{"compound": "monoclinic (P21/c) HfO2 with Al on 3.12% of the cation sites and Nb on 3.12% of the cation sites", "system": "stress-free, one quasi-random Hf30AlNbO64 cell", "method": "DFT (r2SCAN)", "remark": "not checked against measurements", "relative energy (polar Pca2_1 phase = 0) [meV per formula unit]": -64.4}
{"compound": "monoclinic HfO2, space group P21/c, doped with boron (6.25% of cation sites) and containing 1.56% compensating oxygen vacancies", "system": "fully relaxed, single Hf30B2O63 SQS", "method": "r2SCAN+rVV10", "remark": "not checked against measurements", "relative energy (polar Pca2_1 phase = 0) [meV per formula unit]": -43.8}
{"compound": "tetragonal P42/nmc phase of HfO2 with 75% Zr on cation sites, the dopants filling neighbouring cation planes one after another, planes normal to the polar phase's c axis", "system": "Zr24Hf8O64 cell at its equilibrium lattice parameters", "method": "DFT (r2SCAN)", "remark": "the same calculation in r2SCAN+rVV10 missed its lab check", "relative energy (polar Pca2_1 phase = 0) [meV per formula unit]": 43.6}
{"compound": "P42/nmc ZrO2 containing 6.25 cation% Y, 3.12 cation% Ce and compensating vacancies on 1.56% of O sites", "system": "fully relaxed, single Zr29Y2CeO63 SQS", "method": "DFT (LDA)", "remark": "the same calculation in r2SCAN+rVV10 missed its lab check", "relative energy (polar Pca2_1 phase = 0) [meV per formula unit]": -25.1}
{"compound": "zirconium-doped HfO2, orthorhombic, space group Pbcn (No. 60), 50% cation-site doping", "system": "fully relaxed, single Hf16Zr16O64 SQS", "method": "DFT (LDA)", "remark": "not checked against measurements", "relative energy (polar Pca2_1 phase = 0) [meV per formula unit]": 144.3}
{"compound": "tetragonal (P42/nmc) Hf0.5Zr0.5O2 with Ga on 12.5% of the cation sites and compensating vacancies on 3.12% of the O sites", "system": "stress-free, one quasi-random Hf14Zr14Ga4O62 cell", "method": "DFT (r2SCAN)", "remark": "the same calculation in r2SCAN+rVV10 missed its lab check; the tetragonal cell is distorted, and is tetragonal only on average", "relative energy (polar Pca2_1 phase = 0) [meV per formula unit]": -28.5}
{"compound": "tetragonal (P42/nmc) HfO2 with Y on 12.5% of the cation sites, Ce on 6.25% of the cation sites and compensating vacancies on 3.12% of the O sites", "system": "stress-free, one quasi-random Hf26Y4Ce2O62 cell", "method": "r2SCAN+rVV10", "remark": "this method missed its lab check; the polar phase is strongly distorted; the tetragonal cell is distorted, and is tetragonal only on average", "relative energy (polar Pca2_1 phase = 0) [meV per formula unit]": 2.3}
{"compound": "Hf0.5Zr0.5O2:Gd,F (P21/c monoclinic) with 3.12% cation-site Gd and 1.56% anion-site F", "system": "fully relaxed, single Zr16Hf15GdO63F SQS", "method": "DFT (PBEsol)", "remark": "not checked against measurements", "relative energy (polar Pca2_1 phase = 0) [meV per formula unit]": -52.4}
{"compound": "non-polar orthorhombic (Pbcn) Hf0.5Zr0.5O2 with Y on 3.12% of the cation sites and Ta on 3.12% of the cation sites", "system": "stress-free, one quasi-random Hf15Zr15YTaO64 cell", "method": "r2SCAN+rVV10", "remark": "not checked against measurements", "relative energy (polar Pca2_1 phase = 0) [meV per formula unit]": 81.7}
{"compound": "non-polar orthorhombic (Pbcn) Hf0.5Zr0.5O2 with Ta on 3.12% of the cation sites and N on 1.56% of the anion sites", "system": "stress-free, one quasi-random Zr16Hf15TaO63N cell", "method": "DFT (r2SCAN)", "remark": "not checked against measurements", "relative energy (polar Pca2_1 phase = 0) [meV per formula unit]": 42.0}
{"compound": "tetragonal (P42/nmc) ZrO2 with Gd on 6.25% of the cation sites and compensating vacancies on 1.56% of the O sites", "system": "stress-free, one quasi-random Zr30Gd2O63 cell", "method": "DFT (LDA)", "remark": "the same calculation in r2SCAN+rVV10 missed its lab check", "relative energy (polar Pca2_1 phase = 0) [meV per formula unit]": -22.9}
{"compound": "Hf0.5Zr0.5O2 in the tetragonal P42/nmc structure with Al replacing 6.25% of the cations, charge-balanced by vacancies on 1.56% of the O sites", "system": "fully relaxed, single Hf15Zr15Al2O63 SQS", "method": "DFT (LDA)", "remark": "the same calculation in r2SCAN+rVV10 missed its lab check", "relative energy (polar Pca2_1 phase = 0) [meV per formula unit]": 5.5}
{"compound": "antipolar orthorhombic (Pbca) ZrO2 with Er on 18.8% of the cation sites and compensating vacancies on 4.69% of the O sites", "system": "stress-free, one quasi-random Zr26Er6O61 cell", "method": "HSE06 on r2SCAN+rVV10 geometries", "remark": "not checked against measurements; the polar phase is strongly distorted; a more distorted form of the stress-free polar phase is lower; the antipolar phase is strongly distorted; a more distorted form of the stress-free antipolar phase is lower", "relative energy (polar Pca2_1 phase = 0) [meV per formula unit]": -7.0}
{"compound": "monoclinic (P21/c) ZrO2 with La on 12.5% of the cation sites, Si on 6.25% of the cation sites and compensating vacancies on 3.12% of the O sites", "system": "stress-free, one quasi-random Zr26La4Si2O62 cell", "method": "DFT (LDA)", "remark": "not checked against measurements; the polar phase is strongly distorted", "relative energy (polar Pca2_1 phase = 0) [meV per formula unit]": 11.4}
{"compound": "P42/nmc HfO2 containing 6.25 cation% Y, 3.12 cation% Si and compensating vacancies on 1.56% of O sites", "system": "fully relaxed, single Hf29Y2SiO63 SQS", "method": "DFT (PBEsol)", "remark": "the same calculation in r2SCAN+rVV10 missed its lab check", "relative energy (polar Pca2_1 phase = 0) [meV per formula unit]": 2.7}
{"compound": "monoclinic HfO2, space group P21/c, doped with beryllium (6.25% of cation sites) and containing 3.12% compensating oxygen vacancies", "system": "fully relaxed, single Hf30Be2O62 SQS", "method": "HSE06 on r2SCAN+rVV10 geometries", "remark": "not checked against measurements", "relative energy (polar Pca2_1 phase = 0) [meV per formula unit]": -76.9}
{"compound": "strontium-doped ZrO2, antipolar orthorhombic phase (Pbca), 3.12% of cation sites doped, 1.56% of oxygen sites vacant as compensation", "system": "fully relaxed, single Zr31SrO63 SQS", "method": "DFT (r2SCAN)", "remark": "not checked against measurements", "relative energy (polar Pca2_1 phase = 0) [meV per formula unit]": -10.1}
{"compound": "magnesium-doped Hf0.5Zr0.5O2, antipolar orthorhombic phase (Pbca), 6.25% of cation sites doped, 3.12% of oxygen sites vacant as compensation", "system": "fully relaxed, single Hf15Zr15Mg2O62 SQS", "method": "DFT (LDA)", "remark": "not checked against measurements", "relative energy (polar Pca2_1 phase = 0) [meV per formula unit]": -12.0}
{"compound": "tetragonal (P42/nmc) HfO2 with Al on 18.8% of the cation sites and compensating vacancies on 4.69% of the O sites", "system": "stress-free, one quasi-random Hf26Al6O61 cell", "method": "DFT (PBEsol)", "remark": "the same calculation in r2SCAN+rVV10 missed its lab check; the polar phase is strongly distorted; the tetragonal cell is distorted, and is tetragonal only on average", "relative energy (polar Pca2_1 phase = 0) [meV per formula unit]": -73.3}
{"compound": "tetragonal HfO2:La,Ta (P42/nmc, 3.12% La and 3.12% Ta relative to all cations)", "system": "fully relaxed, single Hf30LaTaO64 SQS", "method": "HSE06 on r2SCAN+rVV10 geometries", "remark": "the same calculation in r2SCAN+rVV10 missed its lab check; the tetragonal cell is distorted, and is tetragonal only on average", "relative energy (polar Pca2_1 phase = 0) [meV per formula unit]": 61.7}
{"compound": "monoclinic HfO2, space group P21/c, doped with neodymium (18.8% of cation sites) and containing 4.69% compensating oxygen vacancies", "system": "fully relaxed, single Hf26Nd6O61 SQS", "method": "DFT (PBEsol)", "remark": "not checked against measurements; the polar phase is strongly distorted", "relative energy (polar Pca2_1 phase = 0) [meV per formula unit]": -3.8}
{"compound": "centrosymmetric orthorhombic (Pbcn) Hf0.5Zr0.5O2 with Mn dopants on 3.12% of the metal sites and dopant-compensating vacancies on 1.56% of the O sites", "system": "fully relaxed, single Zr16Hf15MnO63 SQS", "method": "DFT (PBEsol)", "remark": "not checked against measurements", "relative energy (polar Pca2_1 phase = 0) [meV per formula unit]": 97.7}
{"compound": "Hf0.5Zr0.5O2:Gd,Si (P21/c monoclinic), Gd on 6.25% and Si on 3.12% of cation sites, compensating vacancies on 1.56% of O sites", "system": "fully relaxed, single Zr15Hf14Gd2SiO63 SQS", "method": "DFT (LDA)", "remark": "not checked against measurements", "relative energy (polar Pca2_1 phase = 0) [meV per formula unit]": -27.9}
{"compound": "lutetium and niobium co-doped HfO2, monoclinic P21/c polymorph, 3.12% and 3.12% of cation sites respectively", "system": "fully relaxed, single Hf30LuNbO64 SQS", "method": "r2SCAN+rVV10", "remark": "not checked against measurements", "relative energy (polar Pca2_1 phase = 0) [meV per formula unit]": -42.1}
{"compound": "cerium-doped ZrO2, antipolar orthorhombic phase (Pbca), dopant concentration 12.5% of cation sites", "system": "fully relaxed, single Zr28Ce4O64 SQS", "method": "DFT (LDA)", "remark": "not checked against measurements", "relative energy (polar Pca2_1 phase = 0) [meV per formula unit]": -3.4}
{"compound": "scandium-doped Hf0.5Zr0.5O2, antipolar orthorhombic phase (Pbca), 18.8% of cation sites doped, 4.69% of oxygen sites vacant as compensation", "system": "fully relaxed, single Hf13Zr13Sc6O61 SQS", "method": "DFT (r2SCAN)", "remark": "not checked against measurements; the polar phase is strongly distorted; a more distorted form of the stress-free polar phase is lower", "relative energy (polar Pca2_1 phase = 0) [meV per formula unit]": -7.3}
{"compound": "ZrO2 in the tetragonal P42/nmc structure with Fe replacing 12.5% of the cations, charge-balanced by vacancies on 3.12% of the O sites", "system": "fully relaxed, single Zr28Fe4O62 SQS", "method": "DFT (PBEsol)", "remark": "the same calculation in r2SCAN+rVV10 missed its lab check; the tetragonal cell is distorted, and is tetragonal only on average", "relative energy (polar Pca2_1 phase = 0) [meV per formula unit]": -28.8}
{"compound": "tetragonal P42/nmc HfO2 with Ce substituting 3.12% of the cations", "system": "fully relaxed, single Hf31CeO64 SQS", "method": "DFT (LDA)", "remark": "the same calculation in r2SCAN+rVV10 missed its lab check", "relative energy (polar Pca2_1 phase = 0) [meV per formula unit]": 59.2}
{"compound": "Hf0.5Zr0.5O2 in the tetragonal P42/nmc structure with Al replacing 12.5% of the cations, charge-balanced by vacancies on 3.12% of the O sites", "system": "fully relaxed, single Hf14Zr14Al4O62 SQS", "method": "DFT (PBEsol)", "remark": "the same calculation in r2SCAN+rVV10 missed its lab check; the polar phase is strongly distorted; a more distorted form of the stress-free polar phase is lower; the tetragonal cell is distorted, and is tetragonal only on average", "relative energy (polar Pca2_1 phase = 0) [meV per formula unit]": -54.0}
{"compound": "Sc:Hf0.5Zr0.5O2, monoclinic P21/c, with Sc on 6.25% of cation sites, compensating V_O on 1.56% and uncompensated V_O on 1.56% of O sites", "system": "fully relaxed, single Hf15Zr15Sc2O62 SQS", "method": "DFT (r2SCAN)", "remark": "not checked against measurements", "relative energy (polar Pca2_1 phase = 0) [meV per formula unit]": -48.0}
{"compound": "m-phase Hf0.5Zr0.5O2 (P21/c) with a tellurium content of 6.25% of all cations", "system": "fully relaxed, single Hf15Zr15Te2O64 SQS", "method": "DFT (r2SCAN)", "remark": "not checked against measurements", "relative energy (polar Pca2_1 phase = 0) [meV per formula unit]": -56.6}
{"compound": "silicon-doped ZrO2, antipolar orthorhombic phase (Pbca), dopant concentration 6.25% of cation sites", "system": "fully relaxed, single Zr30Si2O64 SQS", "method": "DFT (PBEsol)", "remark": "not checked against measurements", "relative energy (polar Pca2_1 phase = 0) [meV per formula unit]": 21.3}